Simulation summary

[r2SCAN] amorphous In-Ga-Zn-O (In:Ga:Zn = 3:1:1), O atom (bonded to 2 In and 1 Zn; 3.21 Å from the defect) at an O vacancy (charge +2; the missing O was bonded to 3 In; nearest metals In at 2.6 Å, In at 2.6 Å, In at 2.7 Å, In at 3.1 Å and In at 3.5 Å) (remark: such values missed their lab check; a learned potential made the glass): oxygen-17 quadrupolar coupling C_Q = 4.20 MHz, quadrupolar asymmetry parameter ηQ = 0.32
[harmonic transition-state theory on r²SCAN+rVV10//rev-vdW-DF2] Mo(CH₂CHCH₂)(CO)₂(ads) → Mo(CH₂CHCH₂)(CO)(ads) + CO(ads) on Mo(110) (remark: the same calculation in rev-vdW-DF2 missed its lab check on barriers): log10 k_fwd (s⁻¹) at 200 °C = 9.3, log10 k_fwd (s⁻¹) at 300 °C = 10.1, log10 k_fwd (s⁻¹) at 400 °C = 10.6, log10 of the reverse rate constant in s⁻¹ at 300 °C, per site at unit coverages = 9.8